harmonic transition-state theory on optB88-vdW//rev-vdW-DF2 predicts that the reaction Si3H8* → SiH3SiHSiH3* + H* on Ni/Si-terminated NiSi(111) precovered with 6.9 Cl per nm² (1.16 nm² cell) (remark: the same calculation in rev-vdW-DF2 missed its lab check on clean surfaces' barriers; the layer rearranges into a higher form than its reference, and a lower one may exist; no saddle was found on the path) has a log10 of the backward rate constant in s⁻¹ (300 °C, per site at unit coverages) of 5.0.
PBE0-D3(BJ)/SMD//B3LYP-D4 predicts that Ge–Si bond oxidation in Ge(OH)2F-SiH3 (SiGe model cluster) by aqueous HO2⁻ (stepwise oxidation mechanism, 3 additional explicit waters, etchant concentration 1 mol/L) (remark: this method missed its lab check; no saddle was found, so a constrained structure stands in for it) has a Gibbs energy of the first transition state relative to the separated reactants (Ge-O forms, 25 °C) of 8.9 kJ/mol.
DFT-r2SCAN predicts that an O atom (bonded to 4 Zn; 3.40 Å from the defect) at an O vacancy holding one H (charge -1; as H on metal; the missing O was bonded to 4 Zn; nearest metals Zn at 1.6 Å, Zn at 1.7 Å, Zn at 1.7 Å, Zn at 2.2 Å and Zn at 3.5 Å) in amorphous Ga-Zn-O with Ga:Zn = 1:5 (remark: such values missed their lab check; a learned potential made the glass; metals trap two of the electrons, and in HSE06 such forms are almost never as stable as charge +1) has a quadrupole coupling C_Q of ¹⁷O of 4.73 MHz and a field-gradient asymmetry η of 0.55.
DFT-HSE06 gives the Mg_{Al}–Mg_{Al} pair in corundum (Al2O3) (ground-state structure at each charge state q) (remark: the supercell may bias an open shell's anisotropy; not checked against measurements) a change in formation energy at a hydrostatic volume change of -1.5% (charge 0) of 248 meV, a change in formation energy at a hydrostatic volume change of +1.5% (charge 0) of -250 meV, a change in formation energy at -2% biaxial strain in the (001) plane (charge 0) of 468 meV, a change in formation energy at +2% biaxial strain in the (001) plane (charge 0) of -569 meV, a change in formation energy at -1% strain under uniaxial stress along [100] in the most favourable orientation (charge 0) of 54 meV and a change in formation energy at +1% strain under uniaxial stress along [100] in the most favourable orientation (charge 0) of -115 meV.
a collision-limit estimate on r2SCAN-D4//PBE0-D3(BJ) predicts that the gas-phase reaction Ti(CF3)(OMe)3 → Ti(OMe)3 + CF3 (remark: not checked against measurements) has a log10 of an upper bound on the high-pressure rate constant in s⁻¹ (200 °C) of -8.5, a log10 of an upper bound on the high-pressure rate constant in s⁻¹ (300 °C) of -3.5 and a log10 of an upper bound on the high-pressure rate constant in s⁻¹ (400 °C) of 0.0.
ωB97M-V/C-PCM//B3LYP-D4 gives the aqueous-phase reaction AlCl2(H2O)-NHAl(OH)2(H2O) + H2O2 breaking the Al-N bond but not the O-O bond of H2O2 (cluster model of AlN) (explicit solvation by 3 further H2O, 1 mol dm⁻³ etchant, mechanism in which the metal first coordinates the new ligand) (remark: this method missed its lab check; the change with temperature is unreliable; the metal has fewer neighbors than in many solids, so may react far more easily than its film; the metal may hold too few waters; ωB97M-V's barriers on metals are below measured ones; forms with a further bridge, which can be much lower, were left out) a log10 of the Eyring rate per bond in s⁻¹ (80 °C, 1 mol/L of etchant) of 1.6.
G0W0@ωB97X-D3(BJ)//ωB97X-D3(BJ) gives gaseous GaH3(SMe2) (name: (dimethyl sulfide)trihydridogallium) (remark: not checked against measurements) a binding energy of occupied level 2 (counted from the highest, with levels of like energy grouped) of 10.2 eV, a binding energy of occupied level 3 (counted from the highest, with levels of like energy grouped) of 12.3 eV, a binding energy of occupied level 4 (counted from the highest, with levels of like energy grouped) of 13.8 eV, a binding energy of occupied level 5 (counted from the highest, with levels of like energy grouped) of 14.6 eV, a binding energy of occupied level 6 (counted from the highest, with levels of like energy grouped) of 15.2 eV and a binding energy of occupied level 7 (counted from the highest, with levels of like energy grouped) of 15.6 eV.
r2SCAN on HSE06 geometries gives Y on Zr's site in HfZrO4 in Pc (polar orthorhombic phase, Hf and Zr in alternate (001) planes, charge 0, spin 1/2, about C1 symmetry, nucleus: O with 2 Hf at 2.11 to 2.16 Å, 1 Y at 2.38 Å and 1 O at 2.39 Å, with the most spin) (remark: a lower, rearranged state exists) a quadrupole coupling eQVzz/h of ¹⁷O of -9.26 MHz and a net spin on the atom (in its Voronoi cell) of 0.565 electrons.
rev-vdW-DF2 gives N adsorbed on Cu(100) (6 N adatoms per cell (10.2 nm⁻²), the most weakly bound one in its preferred site while the rest remain adsorbed) (remark: metastable, as a structure with two adatoms bonded lies lower) a vibrational frequency of N in the fixed host (lowest of three modes) of 361 cm⁻¹, a vibrational frequency of N in the fixed host (middle of three modes) of 667 cm⁻¹ and a vibrational frequency of N in the fixed host (highest of three modes) of 722 cm⁻¹.
DFT-PBEsol gives the band of the C-H stretch of CH bonded to two C and Ir (the higher in wavenumber of 2 such; 4 modes per cell) at the reacting site after the step RuCp2 → Ru(C5H5)* + C5H5* on Ir(111) with fcc-site O at one-quarter-monolayer coverage in a (2×2) arrangement (simulation cell of 1.0 nm²) (remark: such values missed their lab check in r2SCAN+rVV10; the product may have lower forms) a harmonic wavenumber (intensity-weighted mean) of 3104 cm-1.
DFT-PBEsol gives a supported Rh_6 cluster on the θ-TaN(0001) surface with a complete NH layer in the next N positions (most stable structure located, not reacted with the substrate) (remark: the same calculation in r2SCAN+rVV10 missed its lab check; includes a change of depth between the clusters; rests on an intact structure that is metastable against reacting with the surface; an idealized termination) an energy to split into adsorbed clusters of 3 and 3 atoms of -1.59 eV.
DFT-HSE06 predicts that Al on Ti's site next to interstitial H in anatase TiO2 in I41/amd (charge +1, spin 1/2, about Cs symmetry, nucleus: O with 3 Ti at 1.92 to 1.99 Å, 2.73 Å from the atom with the most spin, mean of 2 alike) (remark: a lower, rearranged state exists) has a principal ¹⁷O hyperfine value (smallest in size) of -1.98 MHz, a principal ¹⁷O hyperfine value (middle in size) of -2.13 MHz, a principal ¹⁷O hyperfine value (largest in size) of -20.2 MHz and a core-polarization part of the isotropic ¹⁷O hyperfine coupling of 5.01 MHz.
RPBE on r2SCAN geometries predicts that Ca in solid solution in PtAl2 in #225 (rich limits from the elemental reference phases or the onset of spontaneous vacancy formation, neglecting secondary compound phases) (remark: the same calculation in r2SCAN missed its lab check) has an equilibrium activation energy of diffusion by Al vacancies, from its most stable site (Pt-rich) of 1.08 eV and an equilibrium activation energy of diffusion by Al vacancies, from its most stable site (Al-rich) of 2.48 eV.
DFT-HSE06 gives the Hf_{In}–V_{In} pair in c-In2O3 (ground-state structure at each charge state q) (remark: not checked against measurements) a change in formation energy at a hydrostatic volume change of -1.5% (charge -2, Fermi level at the valence band top) of 76 meV, a change in formation energy at a hydrostatic volume change of +1.5% (charge -2, Fermi level at the valence band top) of -90 meV, a change in formation energy at -2% biaxial strain in the (001) plane in the most favourable orientation (charge -2, Fermi level at the valence band top) of -46 meV, a change in formation energy at +2% biaxial strain in the (001) plane in the most favourable orientation (charge -2, Fermi level at the valence band top) of -276 meV, a change in formation energy at -1% strain under uniaxial stress along [110] in the most favourable orientation (charge -2, Fermi level at the valence band top) of -27 meV and a change in formation energy at +1% strain under uniaxial stress along [110] in the most favourable orientation (charge -2, Fermi level at the valence band top) of -56 meV.
harmonic transition-state theory on rev-vdW-DF2 gives the reaction Al(iPr-amd)Cl* → AlCl* + iPr-amd* on Al/Cu-terminated η2-CuAl(001) (axes b < c < a) (iPr-amd: N,N'-diisopropylacetamidinate) (remark: this method missed its lab check on barriers; DFT didn't follow the whole path) a log10 of the forward rate constant in s⁻¹ (200 °C) of -1.2, a log10 of the forward rate constant in s⁻¹ (300 °C) of 1.5, a log10 of the forward rate constant in s⁻¹ (400 °C) of 3.4 and a log10 of the backward rate constant in s⁻¹ (300 °C, per site at unit coverages) of 3.4.
r2SCAN+rVV10 gives Ni/Ru(0001) (single adatom, B step, triangular microfacet) (remark: this method missed its lab check on metal adatoms; the slab's magnetism may be an artefact) an adsorption energy at the step's foot, from the free atom (negative if bound) of -4.577 eV.
LAK on r2SCAN geometries gives an In atom (bonded to 5 O; 3.99 Å from the defect) at two interstitial H from a split H2 (charge 0; as one H on metal and a hydroxyl; the metals nearest to either H are Zn at 1.7 Å, In at 2.1 Å, In at 2.6 Å, In at 2.8 Å and In at 2.9 Å) in amorphous In-Zn-O with In:Zn = 2:1 (remark: such values missed their lab check, which had only other elements; a learned potential made the glass) a quadrupole coupling C_Q of ¹¹⁵In of -197 MHz.
ωB97M-V/SMD//B3LYP-D4 with no outer waters gives aqueous [Ru(H2PO4)3(H2O)3] (octahedral, doublet, ligand bound by 3 phosphoryl O, protonated at phosphoryl O ×6; ligand, in any protonation state: phosphate) an intrinsic atomic orbital charge on Ru of 1.37 e, a mean intrinsic atomic orbital charge per H2PO4 ligand of -0.65 e, a mean intrinsic atomic orbital charge per water ligand of 0.19 e, an intrinsic atomic orbital charge on the most positive H of 0.448 e and a spin population on Ru of 0.91.
harmonic transition-state theory on RPBE//rev-vdW-DF2 gives the step Mo(C6H6)2* → Mo(C6H6)* + C6H6* on the tetragonal polymorph of MoSi2, (110) facet, Mo/Si-terminated (remark: DFT didn't follow the whole path) a log10 of the backward rate constant in s⁻¹ (300 °C, per site at unit coverages) of -17.5 and a log10 of the reaction probability per collision from the gas (300 °C) of -22.9.
DFT-r2SCAN predicts that ZB ZnS containing 8.33% magnesium (cation basis) (0 GPa, Zn44Mg4S48 quasirandom supercell, single configuration) (remark: not checked against measurements) has an energy relative to the wurtzite phase of -3.8 meV per formula unit.
DFT-HSE06 predicts that Ba_{Sb} in BiSbTe3 in #10 (chemically ordered alloy) has a distance from the Ba atom to its nearest neighbour, Te (charge -1) of 3.33 Å and a displacement of the Ba atom from the lattice site (charge -1) of 0.11 Å.
LAK on r2SCAN geometries gives an O atom (bonded to 1 In and 3 Zn; 2.55 Å from the defect) at interstitial H (charge -1; as H on metal; nearest metals In at 1.9 Å, Zn at 2.0 Å, In at 2.2 Å, In at 3.0 Å and In at 3.4 Å) in amorphous In-Zn-O with In:Zn = 1:1 (remark: such values missed their lab check; a learned potential made the glass; usually not the lowest form at this charge; includes a lasting rearrangement of the glass) a quadrupole coupling C_Q of ¹⁷O of 1.24 MHz.
r2SCAN+rVV10 predicts that one Ar atom in a-MgSiO3 (at one cell's bottleneck, in a ring of 2 Mg, 4 Si and 6 O atoms, centred 1.75 Å from the nearest atom of the undisturbed glass, closest contact Ar to O 2.41 Å) (remark: a learned potential made the glass) has a length of the hop over the barrier of 2.9 Å, a largest net move of an atom of the glass in the hop over the barrier of 0.8 Å, a barrier of that single hop from its shallower side (at coarser settings) of 0.39 eV and a barrier of that single hop from its deeper side (at coarser settings) of 1.73 eV.
optB88-vdW//rev-vdW-DF2 gives SiClF3 adsorbed on Si-terminated tetragonal WSi2(112) precovered with 9.6 F per nm² (1.24 nm² cell) (remark: the same calculation in rev-vdW-DF2 missed its lab check on clean surfaces; the surface itself rearranges; may include a further rebuilding of the surface) an adsorption energy (negative if bound) of -0.51 eV and a change in adsorption energy from the clean surface (positive if weaker) of -0.15 eV.